Calculated properties

compound; symmetry; case; method; remark; result; measured
CdPdLa; P31m; neutral Cd-on-La antisite defect (Cd_La), 27-atom host supercell; DFT (PBEsol); -; electronic DOS in a window of about ±0.4 eV centered on the Fermi energy 0.665 states/eV per atom; -
HfS3; P21/m; Zr substituting for Hf, 1 in 12; r2SCAN+D3(BJ)-ATM; -; "theoretical maximum bandgap in the neighbourhood of the Fermi energy 1.451 eV; theoretical highest occupied to lowest unoccupied eigenvalue gap 1.451 eV"; undoped HfS3 (ZrSe3 type, P21/m): optical gap 2.8 eV (optical absorption)
rock-salt aluminum phosphide; -; -; LAK; doubtful; electronic DOS in a window of about ±0.4 eV centered on the Fermi energy 0.231 states/eV per atom; -
Cr4La2SiGe3C2; I4mm; -; hybrid DFT (HSE06); -; net spin moment 0.65 Bohr magnetons per atom; -
(0 0 1) AuRh2Mg8 surface; C2/m; 18.5 Å thick; BEEF-vdW; doubtful: it includes the strain energy of another functional's geometry; surface energy per unit area 1.37 J/m2; -
CuAlGe; F-43m; neutral Cu-on-Ge antisite, 24-atom cell, from the pure elements; MS0; doubtful: it includes the strain energy of another functional's geometry; ΔE_f 0.16 eV; -
CaCoNiSi2; I-4m2; -; DFT (PBEsol); without LO-TO splitting; maximum zone-center phonon frequency (no LO-TO splitting) 378 cm⁻¹; -
Fr2TlRhF6; Fm-3m; Mg substituting for Tl, 1 in 4; DFT (r2SCAN); -; "net spin magnetic moment per cell 1 μB; max. atomic spin moment m_s 0.267 μB"; -